Computed values

Calculations on the etch step (*O)2SiF2 + ClF3(g) → (*O)SiF3 + *OClF2 (ClF3 breaking the Si-O back bond; once the site has reacted with 1 HF) on α-cristobalite SiO$_2$(101) surface with a coverage of 4.9 F/nm² (1.63 nm² cell) with r2SCAN+rVV10 (remark: charges from the smooth valence density) yield a total Bader charge of the atoms that came from the gas (with the products adsorbed) of -0.44 e.